PBE+D3 gives a sheet of Ga2TeSe in P63mc (3 layers) (remark: doubtful) an ionisation energy of 4.50 eV.
LDA predicts that the zincblende indium antimonide(110) surface in F-43m, no. 216 (11.5 Å slab) has an ionisation energy of 4.62 eV. When it is measured, the ionisation energy is 4.77 eV (single crystal, (110) face, photoelectric threshold).